At the r2SCAN+rVV10 level, Bi(AsF₆)F₂ (P2₁/m) shows a hole effective mass along the b axis of 2.8 m_e and a mh* (2° from c) of 6.1 m_e.
According to r2SCAN+rVV10, NaCl-type americium monoantimonide has a small-sphere absorption in water over the 400–700 nm range of 22 μm²/μm³ and a small-sphere absorption in water over the 700–1350 nm range of 12 μm²/μm³.
At the r2SCAN+rVV10 level, RbSiH (P2₁/m) shows an effective hole mass along a direction tilted 21° from the normal to the b–c plane of 0.69 m_e, an effective mass of holes at an angle of 8° to [101̄] of 1.9 m_e and a hole effective mass along the b axis of 2.6 m_e.
At the r2SCAN level, Y₆VO₁₂ (R3̄) shows a ΔHf of -3.49 eV per atom.
At the r2SCAN level, ScPd₅Au₆ (Immm) shows a reflectivity at 450 nm of 55 %, a reflectivity at 550 nm of 56 %, a reflectivity at 633 nm of 58 % and a reflectivity at 650 nm of 59 %.
At the r2SCAN level, ScCu₉In₂ (R3̄m) shows a scandium 3d density of states at the Fermi energy per eV per scandium atom of 1.28, a copper 3d density of states at the Fermi energy per eV per copper atom of 0.13, an indium 5s density of states at the Fermi energy per eV per indium atom of 0.075 and an indium 5p density of states at the Fermi energy per eV per indium atom of 0.50.
At the r2SCAN level, NiIr3Zn4 (I4/mmm) shows a mean net atomic charge of Ni from Bader analysis of 0.00 e, a mean net atomic charge of Ir from Bader analysis of -0.72 e and a mean net atomic charge of Zn from Bader analysis of 0.54 e.
At the r2SCAN+SOC level, K₂UZrO₆ (Fm3̄m) shows a ΔSO of 0.018 eV, a valence-band spin splitting Δv of 0.00 meV, a k-linear spin-splitting coefficient of the valence band of 0.00 eV Å, a spin splitting ΔCB of 0.00 meV and a conduction-band spin-splitting constant α of 0.00 eV Å.
According to r2SCAN, La₃MgRh₈ (R3m) has a real permittivity ε′ at 633 nm of -7.5 and an imaginary part of the relative permittivity at 633 nm of 23.
At the HSE06 level, C₈H₈O₃S (P2₁/c) shows a calculated band gap of 4.12 eV.
At the r2SCAN+U level, MnFe₃Nb₈O₂₄ (P1) shows an effective hole mass along a direction tilted 3° from the normal to the b–c plane of 20 m_e and an effective hole mass along a direction 3 degrees from the crystallographic b axis of 25 m_e.
According to r2SCAN, LaPd₈Pt₄ (I4/mmm) has a cell volume per atom of 16.8 Å³ per atom.
At the r2SCAN level, PtCu₂Au (Fm3̄m) shows a bare conduction-electron plasma energy Ep of 6.57 eV, a plasmonic FOM (−Re ε/Im ε) at 633 nm of 0.65, an αs (opaque sample) of 31 %, a daylight transmission at 10 nm thickness of 31 % and an average interband ε₂ between 800 and 2500 nm of 28.
According to r2SCAN, Ca2ScTaN4 (P2/m) has a hole effective mass along the b axis of 0.29 m_e, an effective hole mass along a direction tilted 6° from the normal to the b–c plane of 0.54 m_e and a mh* (6° from c) of 0.95 m_e.
According to r2SCAN, Ba3Gd2IrO9 (P-3m1) has a net magnetization of 0.73 Bohr magnetons per atom.
According to r2SCAN, the 99Ru Mössbauer spectrum of La₂RuAu (Amm2) has a Ru Mössbauer isomer shift with respect to ruthenium metal of -0.37 mm/s, a quadrupolar coupling constant at the Ru nucleus of 0.35 mm/s, a principal EFG component Vzz at the Ru site of 4.48 ×10²¹ V/m² and a η of the EFG at Ru of 0.89.
At the r2SCAN+U shifted to the HSE06 gap level, CsSrCrF₆ (Imma) shows a n(0) of 1.48, a high-frequency dielectric constant of 2.20, a n(589 nm) of 1.49, a birefringence in the long-wavelength limit of 0.024, a birefringence Δn at 589 nm of 0.025 and an Abbe number (νd) of 80.
At the r2SCAN level, Zr₅AgSb₃ (P6₃/mcm) shows a zirconium 4d density of states at the Fermi energy per eV per zirconium atom of 0.73, a silver 4d density of states at the Fermi energy per eV per silver atom of 0.075, an antimony 5s density of states at the Fermi energy per eV per antimony atom of 0.009 and an antimony 5p density of states at the Fermi energy per eV per antimony atom of 0.084.
At the r2SCAN level, Ba₃LaIr₂O₉ (C2/c) shows a barium 5d density of states at the Fermi energy per eV per barium atom of 0.046, a lanthanum 5d density of states at the Fermi energy per eV per lanthanum atom of 0.023, a lanthanum 4f density of states at the Fermi energy per eV per lanthanum atom of 0.026, an iridium 5d density of states at the Fermi energy per eV per iridium atom of 1.09 and an oxygen 2p density of states at the Fermi energy per eV per oxygen atom of 0.22.
According to r2SCAN, HfPd₂Au₆ (C2/m) has a Pd quadrupolar coupling constant CQ (absolute value) of 70.2 MHz and a highest ν_NQR(Pd) of 21.0 MHz.
According to r2SCAN, TiTa₆Nb (Amm2) has a magnitude of the Ti spin magnetic moment with spin-orbit coupling of 0.74 μ_B.
According to r2SCAN, Na₃Cr₃GeSe₈ (R3̄m) has a Cr–Se nearest-neighbor distance of 2.55 Å, a Ge–Se nearest-neighbor distance of 2.57 Å and a Na–Se nearest-neighbor distance of 2.97 Å.
According to r2SCAN, Y₆C₂PTe₃ (C2/m) has a K0 of 85 GPa.
According to r2SCAN, MgZr2Rh4Zn (R-3m) (remark: metallic, and in good metals electrons carry most of the heat) has a Pugh's ductility index (B/G) of 2.50, a longitudinal wave velocity of 5.46 km s⁻¹, a shear sound velocity of 2.79 km s⁻¹, a mean sound speed of 3.12 km s⁻¹, a Debye temp. of 371 K and a minimum phonon thermal conductivity of 0.98 W/(m K).